Simulation summary

crystal	space group	system	functional	X-ray absorption cross section at the first maximum of the sulfur K edge from the Bethe–Salpeter equation [Mb]
SOF2	Pmn21	-	the Bethe-Salpeter equation for an X-ray absorption spectrum (on r2SCAN's bands)	0.75
(SF3)(BF4)	P31	element: S	the Bethe-Salpeter equation for an X-ray absorption spectrum (on r2SCAN's bands)	1.48
SiS2F12	P-3	-	the Bethe-Salpeter equation for an X-ray absorption spectrum (on r2SCAN's bands)	1.54